Computed values

Calculations on the hexagonal nickel(II) telluride (10-11) surface (a half-occupied layer of Ni termination above Te) with r²SCAN yield a surface energy σ of 0.29 J/m².

With r²SCAN, we obtain for the cubic HoCu4In (110) surface (space group #216) (a half-occupied layer of Cu termination above HoCu2In) a surface energy σ of 1.59 J/m².

Calculations on the (101) surface of SrN2 (space group I4/mmm) (ending in half a plane of Sr over N) with r²SCAN yield a surface energy σ of 1.08 J/m².

Calculations on the hexagonal antiperovskite LiBa3N (10-10) surface (Li termination above Ba) with r2SCAN+rVV10 yield a surface energy σ of 0.32 J/m².

With r²SCAN, we obtain for the tetragonal MnPt8 (301) surface (space group #139) (MnPt8 termination above MnPt8) a surface energy σ of 1.72 J/m².

With r²SCAN, we obtain for the tetragonal TiAu (101) surface (space group #123) (TiAu termination above TiAu) a surface energy σ of 1.56 J/m².

Calculations on the orthorhombic YPdAl (101) surface (space group #62) (YPd termination above Y) with r²SCAN yield a surface energy σ of 1.23 J/m².

With r²SCAN, we obtain for the Heusler LuPd2In (100) surface (a half-occupied layer of Pd termination above LuIn) a surface energy σ of 1.51 J/m².